1. Ca2ZrO4 (I4/mmm): DFT-LDA formation energy per atom -3.42 eV/atom
2. Nb₃Mo₂Co intermetallic (Cmmm): DFT (r2SCAN) net magnetization 0.19 μ_B/atom
3. Ni₂AuAl intermetallic (P4/mmm): DFT (PBEsol) lowest optical-branch frequency at the BZ center (negative for an imaginary mode) 134.8 cm^-1
4. PbTe (P63/mmc), +1% uniaxial strain along [0001]: DFT (PBEsol) reflectance (589 nm) 62.79 %, real part of the complex refractive index at 589 nm 4.933, absorption index k at 589 nm 4.223, real part of the complex refractive index at 193 nm 0.544, absorption index k at 193 nm 1.916 [expt.: unstrained PbTe (Fm-3m): refractive index 5.73 (long-wavelength limit, n infinity)]